When the reaction HCOOH → O2CH* + H* (by O-H scission) on a-Al2O3 with an OH site density of 7.2 sites/nm² (1.11 nm² supercell, gas pressure 10 Pa) is calculated with transition-state theory on rev-vdW-DF2//r2SCAN+rVV10 (remark: this method missed its lab check on sticking probabilities; includes a surface proton's move; one patch of a glass that a learned potential made; the slab has a lower form; with estimated vibrations), the base-10 logarithm of the unimolecular rate constant from the adsorbed state in s⁻¹ at 250 °C is 11.0.